## Pd4Pt2AlIn (I4/mmm)
HSE06 results
calculated band gap E_g: 0.00 eV

## VPt3Se8 (P2/m), neutral Pt-on-Se antisite (site 1 of 4), 24-atom cell, from the pure elements
PET-OMat-S (machine-learned potential) results
remark: doubtful: it includes the strain energy of another functional's geometry
formation energy: 1.38 eV

## Hf3SnS4Se4 (P3m1), S-site Sb (Sb_S) (site 2 of 4), 1/12 substitution
LDA results
remark: doubtful
net spin magnetisation per cell: 0.000 Bohr magnetons
max. atomic spin moment m_s: 0.000 Bohr magnetons

## SnGe5 (Cm), neutral Sn on the Ge site (Sn_Ge) (site 10 of 10), in the germanium-rich limit, using a cell of 36 atoms
LDA results
remark: doubtful: it includes the strain energy of another functional's geometry
formation energy: -0.25 eV